Zr(C2H4)F3–H bond-breaking step Zr(C2H5)F3* → Zr(C2H4)F3* + H* on Al-terminated D023-ZrAl3(110) / harmonic transition-state theory on r²SCAN+rVV10//rev-vdW-DF2 (remark: the same calculation in rev-vdW-DF2 missed its lab check on barriers; the barrier may be too low, as DFT didn't follow the whole path) / log10 of the forward rate constant in s⁻¹ (200 °C) 7.8 / log10 of the forward rate constant in s⁻¹ (300 °C) 8.7 / log10 of the forward rate constant in s⁻¹ (400 °C) 9.4 / log10 of the backward rate constant in s⁻¹ (300 °C, per site at unit coverages) 8.8
reaction Ru(Me-amd)2(CO)* → Ru(Me-amd)2* + CO* on Al/Ru-terminated RuAl(110), Me-amd: N,N'-dimethylacetamidinate / harmonic transition-state theory on rev-vdW-DF2 (remark: this method missed its lab check on barriers; the saddle has no imaginary mode on a rigid slab; the barrier may be too low, as DFT didn't follow the whole path) / log10 of the forward rate constant in s⁻¹ (200 °C) 11.8 / log10 of the forward rate constant in s⁻¹ (300 °C) 12.1 / log10 of the forward rate constant in s⁻¹ (400 °C) 12.3 / log10 of the backward rate constant in s⁻¹ (300 °C, per site at unit coverages) 4.0
decomposition of SiH3* into SiH2* and H* over Si/Ti-terminated TiSi2(131) in the C54 phase (lattice constants ordered a < b < c) / harmonic transition-state theory on r²SCAN+rVV10//rev-vdW-DF2 (remark: the same calculation in rev-vdW-DF2 missed its lab check on barriers) / log10 of the forward rate constant in s⁻¹ (200 °C) 9.7 / log10 of the forward rate constant in s⁻¹ (300 °C) 10.3 / log10 of the forward rate constant in s⁻¹ (400 °C) 10.8 / log10 of the backward rate constant in s⁻¹ (300 °C, per site at unit coverages) 9.4
reaction AlH2(Cp)* → AlH2* + (Cp)* on Al-terminated NiAl(100) / harmonic transition-state theory on optB88-vdW//rev-vdW-DF2 (remark: the same calculation in rev-vdW-DF2 missed its lab check on barriers; an adsorbate's ring lies on the surface, and has nearly left its metal; the barrier may be far too high, as the top wasn't joined to the reactant; no saddle, as the path falls straight to the products) / log10 of the forward rate constant in s⁻¹ (200 °C) 8.7 / log10 of the forward rate constant in s⁻¹ (300 °C) 9.7 / log10 of the forward rate constant in s⁻¹ (400 °C) 10.3
reaction Si(CH3)2(N(C(CH3)(NCH(CH3)2))(CH(CH3)2))* → Si(CH3)(N(C(CH3)(NCH(CH3)2))(CH(CH3)2))* + CH3* on Co(0001) / harmonic transition-state theory on optB88-vdW//rev-vdW-DF2 (remark: the same calculation in rev-vdW-DF2 missed its lab check on barriers) / log10 of the forward rate constant in s⁻¹ (200 °C) 3.1 / log10 of the forward rate constant in s⁻¹ (300 °C) 4.7 / log10 of the forward rate constant in s⁻¹ (400 °C) 5.8 / log10 of the backward rate constant in s⁻¹ (300 °C, per site at unit coverages) 2.7
splitting of Hf(NH3)I2* into HfI2* + NH3* on the mixed hafnium/nitrogen-terminated HfN(100) surface / harmonic transition-state theory on RPBE//rev-vdW-DF2 / log10 of the forward rate constant in s⁻¹ (200 °C) 5.5 / log10 of the forward rate constant in s⁻¹ (300 °C) 6.9 / log10 of the forward rate constant in s⁻¹ (400 °C) 7.8 / log10 of the backward rate constant in s⁻¹ (300 °C, per site at unit coverages) 6.2
the reaction Ir(EtCp)(chd)* + O* → Ir(EtCp)* + cyclo[CH(O)CHCH2CH2CHCH]* on Ir(100), chd: 1,3-cyclohexadiene / harmonic transition-state theory on optB88-vdW//rev-vdW-DF2 (remark: the same calculation in rev-vdW-DF2 missed its lab check on barriers; an adsorbed state has a lower form, perhaps behind a barrier; the path may rise further; only an estimate, as no saddle converged) / log10 of the forward rate constant in s⁻¹ (200 °C, per site at unit coverages) -4.8 / log10 of the forward rate constant in s⁻¹ (300 °C, per site at unit coverages) -1.9 / log10 of the forward rate constant in s⁻¹ (400 °C, per site at unit coverages) 0.2
bond cleavage in CHCHCHCCCH* yielding CHCHCHCC* and CH* on a hexagonal MoSi2(10-11) surface terminated by Si atoms / harmonic transition-state theory on RPBE//rev-vdW-DF2 / log10 of the forward rate constant in s⁻¹ (200 °C) -2.7 / log10 of the forward rate constant in s⁻¹ (300 °C) 0.1 / log10 of the forward rate constant in s⁻¹ (400 °C) 2.2
cyclo[C(CH3)(SiCl)CHCHCHCH]* decomposition to adsorbed methylcyclopentadienyl and SiCl* over Si-terminated PtSi(011) (indexed with b < a < c) / harmonic transition-state theory on RPBE//rev-vdW-DF2 (remark: the surface itself rearranges) / log10 of the forward rate constant in s⁻¹ (200 °C) 8.4 / log10 of the forward rate constant in s⁻¹ (300 °C) 9.3 / log10 of the forward rate constant in s⁻¹ (400 °C) 10.0
Si2Cl6* → SiCl2SiCl3* + Cl* on Ni/Si-terminated NiSi(111) with 1.9 (EtCp) per nm² already adsorbed, simulation cell of 1.54 nm² in the surface plane / harmonic transition-state theory on optB88-vdW//rev-vdW-DF2 (remark: the same calculation in rev-vdW-DF2 missed its lab check on clean surfaces' barriers; the barrier may be too low, as DFT didn't follow the whole path; may be too fast, as any rise to the separated fragments isn't counted) / log10 of the forward rate constant in s⁻¹ (200 °C) 7.5 / log10 of the forward rate constant in s⁻¹ (300 °C) 8.6 / log10 of the forward rate constant in s⁻¹ (400 °C) 9.3 / log10 of the reaction probability per collision from the gas (300 °C, if the layer doesn't block it) -1.4
CH3OH* → CH3O* + H* on acac-precovered Ru(10-15) (1.8 acac/nm²), 1.69 nm² cell, acac: acetylacetonate / harmonic transition-state theory on optB88-vdW//rev-vdW-DF2 (remark: the same calculation in rev-vdW-DF2 missed its lab check on clean surfaces' barriers; the barrier may be too high, as the path starts above the reactants' lowest state) / log10 of the forward rate constant in s⁻¹ (200 °C) 2.9 / log10 of the forward rate constant in s⁻¹ (300 °C) 4.7 / log10 of the forward rate constant in s⁻¹ (400 °C) 6.0 / log10 of the backward rate constant in s⁻¹ (300 °C, per site at unit coverages) -1.4
the reaction Ni(CH2CHCH2)2* → Ni(CH2CHCH2)(CH2CCH2)* + H* on Si-terminated NiSi2(111) precovered with 7.8 Cl per nm², 1.15 nm² cell / harmonic transition-state theory on rev-vdW-DF2 (remark: this method missed its lab check on clean surfaces' barriers; it may split as it lands; the surface itself rearranges; the layer rearranges into a higher form than its reference, and a lower one may exist; may be too fast, as any rise to the separated fragments isn't counted) / log10 of the forward rate constant in s⁻¹ (200 °C) -13.2 / log10 of the forward rate constant in s⁻¹ (300 °C) -8.9 / log10 of the forward rate constant in s⁻¹ (400 °C) -5.8
reaction Al(N(CH3)2)3* → Al(N(CH3)2)2* + N(CH3)2* on Al/Sc-terminated Al3Sc(111) precovered with 3.4 N(CH3)2 per nm², simulation cell of 2.03 nm² in the surface plane / harmonic transition-state theory on rev-vdW-DF2 (remark: this method missed its lab check on clean surfaces' barriers; the layer rearranges into a higher form than its reference, and a lower one may exist; may be too fast, as any rise to the separated fragments isn't counted) / log10 of the forward rate constant in s⁻¹ (200 °C) 3.8 / log10 of the forward rate constant in s⁻¹ (300 °C) 4.8 / log10 of the forward rate constant in s⁻¹ (400 °C) 5.5
the reaction CH2C* → CHC* + H* on Si/Ti-terminated Ti5Si3(0001) / harmonic transition-state theory on RPBE//rev-vdW-DF2 (remark: the program warned about an electronic state; an adsorbed atom has sunk below the surface) / log10 of the forward rate constant in s⁻¹ (200 °C) 12.7 / log10 of the forward rate constant in s⁻¹ (300 °C) 12.8 / log10 of the forward rate constant in s⁻¹ (400 °C) 12.8
bond scission of adsorbed CH3CH2CH that gives CH3CH2C* and H* on rhodium (100) / harmonic transition-state theory on r²SCAN+rVV10//rev-vdW-DF2 (remark: the same calculation in rev-vdW-DF2 missed its lab check on barriers) / log10 of the forward rate constant in s⁻¹ (200 °C) 13.0 / log10 of the forward rate constant in s⁻¹ (300 °C) 13.0 / log10 of the forward rate constant in s⁻¹ (400 °C) 13.0 / log10 of the backward rate constant in s⁻¹ (300 °C, per site at unit coverages) 4.9
dissociation of adsorbed SiH2I2 into adsorbed SiHI2 and H on the Br-covered, Si-terminated NbSi2(10-12) surface (6.5 Br nm⁻²), simulation cell of 1.53 nm² in the surface plane / harmonic transition-state theory on rev-vdW-DF2 (remark: this method missed its lab check on clean surfaces' barriers; the surface itself rearranges; the layer rearranges into a higher form than its reference, and a lower one may exist; the barrier may be far too high, as the top wasn't joined to the reactant; no saddle, as the path falls straight to the products) / log10 of the forward rate constant in s⁻¹ (200 °C) 1.0 / log10 of the forward rate constant in s⁻¹ (300 °C) 3.0 / log10 of the forward rate constant in s⁻¹ (400 °C) 4.4 / log10 of the backward rate constant in s⁻¹ (300 °C, per site at unit coverages) 5.4 / log10 of the reaction probability per collision from the gas (300 °C, if the layer doesn't block it) -10.4